DFT results

| Compound | Functional | Shortest distance across the interface [Å] | Dipole potential step across the interface [eV] |
|---|---|---|---|
| Cmcm TiSi2(010) on a Pnma Cd2GeAs4(101) substrate, coincidence cell 3 | r²SCAN+rVV10 | 2.57 | -0.756 |
| I41/amd Sn(110) on a R-3c AlF3(0001) substrate | r²SCAN+rVV10 | 2.48 | -2.20 |